Formula, Space group, Case, Theory, Remark, ⁸⁹Y isotropic hyperfine coupling constant [MHz], Anisotropic ⁸⁹Y hyperfine parameter b (A∥ = a + 2b) [MHz]
cubic Y2O3, "Ia-3, no. 206", "point defect Ti_Y, charge +2, spin 1/2, on the Y site with 6 O at a mean 2.28 Å, about C1 symmetry, nucleus: Y with 6 O at 2.21 to 2.39 Å, 2.32 Å from the atom with the most spin", DD-PBE0 on HSE06 geometries, the isotropic part lacks core polarization, 6.19, -0.15